Computed values

With r²SCAN, we obtain for Ag4InGa2 [#65] an interband ε2 (3 eV) of 8.6 and an interband ε2 (5 eV) of 3.5.
Calculations on BaSr2CaIn4 [#166] with r²SCAN yield an interband ε2 (0.5 eV) of 57, an interband ε2 (0.75 eV) of 23, an interband ε2 (1 eV) of 17, an interband ε2 (1.25 eV) of 20, an interband ε2 (1.5 eV) of 20 and an interband ε2 (2 eV) of 12.
With r²SCAN, we obtain for Gd2Ni2Cu [#71] an interband ε2 (3 eV) of 14 and an interband ε2 (5 eV) of 6.0.
With r²SCAN, we obtain for La4NiIr2 [C2/m] an interband ε2 (3 eV) of 13 and an interband ε2 (5 eV) of 7.3.
With r²SCAN, we obtain for La4IrPtAu2 [P2/m] an interband ε2 (3 eV) of 9.8 and an interband ε2 (5 eV) of 7.4.
Calculations on Pd5SnTe [P4/mmm] with r²SCAN yield an interband ε2 (3 eV) of 8.5 and an interband ε2 (5 eV) of 6.2.
Calculations on Sc4MgCu2Au [R-3m] with r²SCAN yield an interband ε2 (0.5 eV) of 71, an interband ε2 (0.75 eV) of 38, an interband ε2 (1 eV) of 23, an interband ε2 (1.25 eV) of 18, an interband ε2 (1.5 eV) of 13 and an interband ε2 (2 eV) of 12.
Calculations on CaAg4Al6 [P-6m2] with r²SCAN yield an interband ε2 (0.5 eV) of 116, an interband ε2 (0.75 eV) of 71, an interband ε2 (1 eV) of 53, an interband ε2 (1.25 eV) of 38, an interband ε2 (1.5 eV) of 37 and an interband ε2 (2 eV) of 22.
Calculations on La8PdAl2 [C2/m] with r²SCAN yield an interband ε2 (0.5 eV) of 89, an interband ε2 (0.75 eV) of 60, an interband ε2 (1 eV) of 45, an interband ε2 (1.25 eV) of 39, an interband ε2 (1.5 eV) of 35 and an interband ε2 (2 eV) of 24.
Calculations on CoGa3 [#63] with r²SCAN yield an interband ε2 (3 eV) of 34 and an interband ε2 (5 eV) of 10.
With r²SCAN, we obtain for AgAuZn [P63/mmc] an interband ε2 (3 eV) of 3.3 and an interband ε2 (5 eV) of 3.7.
With r²SCAN, we obtain for Pd5Ag4Zn [#123] an interband ε2 (3 eV) of 9.9 and an interband ε2 (5 eV) of 4.6.
Calculations on IrZn2 [#123] with r²SCAN yield an interband ε2 (0.5 eV) of 35, an interband ε2 (0.75 eV) of 27, an interband ε2 (1 eV) of 15, an interband ε2 (1.25 eV) of 9.7, an interband ε2 (1.5 eV) of 7.1 and an interband ε2 (2 eV) of 6.0.
With r²SCAN, we obtain for GdScGe [#139] an interband ε2 (0.5 eV) of 18, an interband ε2 (0.75 eV) of 16, an interband ε2 (1 eV) of 14, an interband ε2 (1.25 eV) of 13, an interband ε2 (1.5 eV) of 15 and an interband ε2 (2 eV) of 21.
With r²SCAN, we obtain for Sc2Ir12P7 [#174] an interband ε2 (0.5 eV) of 51, an interband ε2 (0.75 eV) of 28, an interband ε2 (1 eV) of 18, an interband ε2 (1.25 eV) of 17, an interband ε2 (1.5 eV) of 16 and an interband ε2 (2 eV) of 17.
With r²SCAN, we obtain for ScCuAs2 [P4/nmm] an interband ε2 (0.5 eV) of 27, an interband ε2 (0.75 eV) of 26, an interband ε2 (1 eV) of 17, an interband ε2 (1.25 eV) of 19, an interband ε2 (1.5 eV) of 22 and an interband ε2 (2 eV) of 18.
With r²SCAN, we obtain for Sr3Ag7Zn2 [#166] an interband ε2 (3 eV) of 2.6 and an interband ε2 (5 eV) of 4.2.
With r²SCAN, we obtain for Y5Zn2Sb [I4/mcm] an interband ε2 (0.5 eV) of 56, an interband ε2 (0.75 eV) of 39, an interband ε2 (1 eV) of 40, an interband ε2 (1.25 eV) of 32, an interband ε2 (1.5 eV) of 21 and an interband ε2 (2 eV) of 12.
With r²SCAN, we obtain for Chevrel-phase PrMo6S8 an interband ε2 (3 eV) of 14 and an interband ε2 (5 eV) of 11.
With r²SCAN, we obtain for Zr4Ru5In [#123] an interband ε2 (0.5 eV) of 23, an interband ε2 (0.75 eV) of 18, an interband ε2 (1 eV) of 21, an interband ε2 (1.25 eV) of 25, an interband ε2 (1.5 eV) of 28 and an interband ε2 (2 eV) of 20.
Calculations on Rh3B [Imm2] with r²SCAN yield an interband ε2 (3 eV) of 13 and an interband ε2 (5 eV) of 6.3.
With r²SCAN, we obtain for BiF4 [#141] an interband ε2 (3 eV) of 0.47 and an interband ε2 (5 eV) of 2.7.
With r²SCAN, we obtain for Sr2MgZn4Si3 [P-4m2] an interband ε2 (3 eV) of 19 and an interband ε2 (5 eV) of 6.2.
With r²SCAN, we obtain for Mg15Ga [#187] an interband ε2 (0.5 eV) of 164, an interband ε2 (0.75 eV) of 112, an interband ε2 (1 eV) of 85, an interband ε2 (1.25 eV) of 53, an interband ε2 (1.5 eV) of 28 and an interband ε2 (2 eV) of 10.